Formula, Symmetry, System, Theory, Remark, Result
monoclinic hafnium dioxide, P2₁/c, "W_Hf–Hᵢ pair, charge state +1, total spin 1, approximate point group C1", DD-PBE0 on HSE06 geometries, -, total spin population on the H atoms 0.02 electrons; total spin population on the Hf atoms 0.05 electrons; total spin population on the O atoms 0.41 electrons; total spin population on the W atoms 1.52 electrons
cubic Y2O3, Ia-3, "interstitial H next to interstitial H, charge +1, spin 1/2, about C1 symmetry", DFT-HSE06, this charge is never the stable one, total spin population on the H atoms 0.60 electrons; total spin population on the O atoms 0.40 electrons; total spin population on the Y atoms 0.00 electrons
A-type lanthanum(III) oxide, -, "Si_La–Hᵢ pair, q = +1, S = 1/2, approximately C1 symmetry", DD-PBE0 on HSE06 geometries, this charge is never the stable one; probably depends on the cell's size, total spin population on the H atoms 0.00 electrons; total spin population on the La atoms 0.55 electrons; total spin population on the O atoms 0.44 electrons; total spin population on the Si atoms 0.00 electrons